First-principles data

r2SCAN meta-GGA run on oxygen vacancy (V_O) close to the interface between amorphous ZrO₂ and amorphous Al₂O₃, 5.7 Å from interface 1 in a-ZrO₂, coordinated by 3 Zr (remark: one site in one model; the glass itself may hold the carrier; the same calculation in HSE06 missed its lab check) finished: (+1/0) charge transition level above the VBM of amorphous ZrO₂ = 3.64 eV